With r2SCAN+D4, we obtain for a (110)-cut slab of CsCl (about 14 Å thick) a conduction band minimum below the vacuum level of 0.48 eV.
Calculations on the (101) surface of PaBr4 [I41/amd] (5.9 Å film) with DFT-r2SCAN yield a computed band gap of 0.71 eV.
With DFT (LDA), we obtain for a (010)-cut slab of TiSi (about 8 Å thick, with Hf for the outermost Ti) a N(E) within ~0.2 eV of EF of 0.624 states/eV per atom.
With PBE0@PBE, we obtain for a GaP(11-20) slab [R-3m, no. 166] (3.9 Å film) an IP of 5.78 eV. As measured, GaP (F-43m) has an ionisation energy of 6 eV (approximate).
Calculations on ordered In0.5Al0.5As0.75Sb0.25 [Pm, no. 6] with DFT (LDA) yield an atomic volume of 26.2 Å3/atom.
With r2SCAN+rVV10, we obtain for substitutional Sb on the Se site in Janus SnSSe (under +0.75% of biaxial strain in the (0001) plane, 1 in 9) a computed E_LUMO − E_HOMO of 0.000 eV.
Calculations on substitutional Al on the Sn site in ordered Sn0.5Si0.5O2 [C2221, no. 20] (1 in 4) with DFT-PBEsol yield a M_tot per cell of 1 Bohr magnetons and a max. atomic spin moment ms of 0.132 Bohr magnetons.
With HSE06@PBE, we obtain for a wurtzite AlN(10-10) slab [P63mc, no. 186] (10.8 Å film) a computed band gap of 3.94 eV. In experiments on bulk AlN (2H, P63mc), the band gap is 6.2 eV (direct).
Calculations on BaCo2AsPO8 [R3, no. 146] with DFT-PBE yield a computed band gap of 0.00 eV.
With DFT-PBEsol, we obtain for ordered HfSn0.5Si0.5O4 [I-4m2, no. 119] (remark: doubtful) a reciprocal of the direction-averaged inverse hole effective mass of 3.810 mₑ.
With DFT-PBE, we obtain for neutral interstitial H in Al2O3 [R-3, no. 148] (70-atom cell, O-rich) (remark: doubtful: it includes the strain energy of another functional's geometry) an energy of formation of 4.42 eV.
With DFT-PBEsol, we obtain for the (001) surface of rock-salt NbC [Fm-3m] (17.8 Å film) an E_surf of 1.65 J m⁻². Experiment gives NbC (Fm-3m) a mean surface energy of 2.35 J/m².
Calculations on ordered Mg0.75Zn0.25O [Cmmm, no. 65] with DFT-PBE yield an a-axis length of 6.037 Å, a unit cell dimension b of 8.543 Å, a unit-cell edge length c of 3.024 Å, a calculated density of 4.308 g cm⁻³, a mean NN distance of 2.124 Å and a mean nearest-neighbour (NN) distance of magnesium for a coordination number of 6 of 2.128 Å.
Calculations on the (0001) surface of β-Si3N4 [P63/m] (4.4 Å film) with WC yield an IP of 5.84 eV.
Calculations on CoNiGeSi [P21, no. 4] with SevenNet-l3i5 (machine-learned potential) yield an atomic volume of 12.0 Å3/atom.
With PBE+D3(BJ), we obtain for ordered Cs0.5K0.5B3H3 [F-43m, no. 216] (remark: doubtful: it includes the strain energy of another functional's geometry) a ΔE_mix vs. Fm-3m KB3H3 and Fm-3m CsB3H3 of 10.81 meV per atom.
Calculations on substitutional Ge on the Bi site (site 2 of 2) in Ga4Bi3Sb [I4mm, no. 107] (1 in 12) with DFT-r2SCAN (remark: doubtful) yield a N(E) within ~0.4 eV of EF of 0.314 states/eV per atom.
With optB88-vdW, we obtain for a PdIn2(010) slab [I4/mmm, no. 139] (3.7 Å film) an E_surf of 0.71 J m⁻².
With WC, we obtain for an ordered Ge0.5Si0.5O2(100) slab [Cmmm, no. 65] (9.2 Å film) (remark: doubtful: it includes the strain energy of another functional's geometry) an E_surf of 1.43 J m⁻².
Calculations on a Mn2HgS3(100) slab [Imm2, no. 44] (4.1 Å film) with revPBE yield a conduction band minimum below the vacuum level of 3.88 eV.
Calculations on a neutral Al monovacancy in ScAlSb2 [R3m, no. 160] (28-atom cell) with HSEsol yield a computed E_LUMO − E_HOMO of 0.594 eV, a M_tot per cell of 1 Bohr magnetons and a max. atomic spin moment ms of 0.100 Bohr magnetons.
With PET-OMat-S+D3(BJ) (machine-learned potential), we obtain for BiInSe3 [C2/m, no. 12] an E_form of -0.45 eV atom⁻¹.
Calculations on the (100) surface of In2GaNAs2 [Imm2] (3.9 Å film) with DFT-r2SCAN yield an IP of 5.54 eV.
Calculations on a neutral Ga-on-In antisite (site 3 of 3) in In3Ga2As5 [Cm] (30-atom cell) with vdW-DF-cx yield a computed E_LUMO − E_HOMO of 0.000 eV.